[r2SCAN] Ag in the symmetric tilt Σ3(112)/[1-10] GB of fcc Ir, substituting on the most open Ir site, one solute atom per 0.72 nm² (remark: this method missed its lab check): energy of the segregated solute minus that of the solute on a substitutional site in bulk Ir = -0.45 eV